Calculated properties

With PBE, we obtain for ordered Hg₀.₅Zn₀.₅S (Cm) (+1.6% biaxial strain in the (001) plane, other dimensions held) a calculated bandgap energy of 0.38 eV. With HSE06, we obtain for LaAgOSe (P3m1) a calculated bandgap energy of 0.94 eV. Calculations on YScAlN₃ (P3m1) (-1.2% uniaxial strain along [1-100]) with LDA yield a strain energy per atom of 1.647 meV/atom and a uniaxial stress (tension positive) of -3.907 GPa. Calculations on LiNbO3-type zinc metagermanate with PBE yield a conduction-band effective mass of 0.20 m₀. Calculations on TaSi3C4 (P3m1) (+0.8% uniaxial strain along [0001]) with PBE yield a unit-cell edge length a of 3.160 angstrom, a cell parameter along the c axis of 10.70 angstrom, a density of 5.620 g cm⁻³, a mean nearest-neighbour distance of 1.931 angstrom, a minimum first-shell distance around Ta of 2.049 angstrom and a longest Ta bond length in the first coordination shell of 2.188 angstrom. Calculations on TiCr2Sn6 (C222) with WC yield a calculated bandgap energy of 0.00 eV. With r²SCAN+D3(BJ), we obtain for ordered GaSe₀.₅S₀.₅ (P6̄m2) a conduction-band effective mass of 0.19 m₀. With PET-OMat-S (machine-learned potential), we obtain for nickel monoboride (NiB) (Pm3̄m) a modulus of rigidity (Hill average) of 45.43 GPa, a Young's modulus (Voigt–Reuss–Hill average) of 129.2 GPa, a C11 of 316.3 GPa, a C12 of 256.7 GPa, a C44 of 60.26 GPa and an isotropic Poisson ratio (VRH) of 0.422.